low-density non-crystalline InGaZnO4 (mass density 5.24 g/cm³), Ga atom (bonded to 5 O; 3.98 Å from the defect) at interstitial H (charge -1; as H on metal; nearest metals In at 1.8 Å, In at 2.9 Å, Zn at 3.3 Å, In at 3.4 Å and Zn at 3.5 Å); LAK on r²SCAN geometries (remark: such values missed their lab check; a learned potential made the glass; usually not the lowest form at this charge); quadrupole coupling C_Q of ⁷¹Ga: 9.4 MHz